HfO2 (Pca21), C on O's site next to a vacancy of O, charge +1, spin 1/2, on the O site with 4 Hf at a mean 2.18 Å and the O site with 4 Hf at a mean 2.18 Å, about C1 symmetry | HSE06 (remark: this charge is never the stable one; the electron may be partly the host's own) | total net spin on carbon atoms 0.69 electrons | total net spin on hafnium atoms 0.10 electrons | total net spin on oxygen atoms 0.20 electrons
4H-carborundum, Sc(Si)-Cl(C) associate, in its lowest form at each charge | HSE06 (remark: not checked against measurements) | min eig(P_ij), elastic dipole tensor, q = +1, E_F − E_VBM = 0 (positive for expansion) 11.8 eV | intermediate principal component of the defect elastic dipole in charge state +1, Fermi energy at the valence-band maximum, positive for a defect that expands the host 36.0 eV | largest principal value of the elastic dipole tensor in charge state +1 with the Fermi level at the VBM (positive for lattice expansion) 37.7 eV
Cl_Si at the NiSi2(111) (Si-terminated)/TaN(0001) (WC-type, Ta-terminated) coincidence interface, one solute atom per 0.88 nm², matched at 7:12 surface cells, rotated by 10.9°, TaN strained by -1% and -1% | RPBE (remark: not checked against measurements; an idealized interface, with no sites tried inside the TaN) | energy change on moving the solute from a substitutional site in bulk NiSi2 to the most stable segregation site -0.91 eV
pristine Al(111), ordered monolayer of the carboxylic acid C3H6O2 (R-COOH → RCOO* + ½ H2, R = ethyl), 3.63 molecules per nm², 1 per cell | rev-vdW-DF2 (remark: not checked against measurements; a thicker slab binds a little more weakly) | monolayer formation energy per molecule from the uncoated substrate and the vapor (negative values favorable) -1.89 eV | reaction energy per unit area relative to the uncoated surface and gas-phase molecules (negative = favorable) -6.9 eV/nm²
LiNbO3-type lithium metatantalate, point defect Ga(Ta) | DD-RSH-CAM (remark: the carriers may be the host's own; a charge may not be stable) | transition level (3+/4+) above E_v 0.49 eV
Gd/F co-substituted tetragonal Hf0.5Zr0.5O2 of space group P42/nmc, with Gd on 12.5% of cation sites and F on 6.25% of anion sites, stress-free, one quasi-random Hf14Zr14Gd4O60F4 cell | r2SCAN+rVV10 | O effective coordination number 3.4 | average length of bonds to O 2.162 Å | F effective coordination number 2.6 | average length of bonds to F 2.208 Å
cubic SrTiO3 (Pm-3m) with F on 2.08% of the O sites (1.0×10²¹ cm⁻³), periodic array of neutral dopants, at the undoped r2SCAN lattice, no spin-orbit coupling | HSE06 on r2SCAN geometries (remark: this method missed its lab check; forms that distort the whole host were lower) | electron optical mass (pristine host, rigid-band model, same carrier concentration) 0.692 m0 | bare plasma energy for the same number of electrons in the rigid bands of the undoped host 1.45 eV
SiIOC(CH3)(CHC(CH3)(O))(a) → SiOC(CH3)(CHC(CH3)(O))(a) + I(a) over NiSi(010) (Ni/Si-terminated, axes b < a < c) | harmonic transition-state theory on rev-vdW-DF2 (remark: this method missed its lab check on barriers; the saddle has no imaginary mode on a rigid slab) | decadic logarithm of the forward rate coefficient in s⁻¹ at 200 °C 5.1 | decadic logarithm of the forward rate coefficient in s⁻¹ at 300 °C 6.5 | decadic logarithm of the forward rate coefficient in s⁻¹ at 400 °C 7.5 | log10(k_rev/s⁻¹) at 300 °C, per site at unit coverages 6.1